Formula & Symmetry & Method & Result \\
\hline
GaSiSbN4 & R3 & DFT-LDA & direction-averaged hole mass m_h (harmonic mean) 1.313 m0 \\
CsBaP & F-43m, cubic & GGA-PBEsol & C44 3.43 GPa; median optical transition energy 3.054 eV; polycrystalline Poisson's ratio ν (Hill average) 0.371; polycrystalline longitudinal sound velocity 2.723 km s⁻¹; v_t (polycrystal) 1.233 km s⁻¹; Debye temperature from elastic wave velocities 121.1 K \\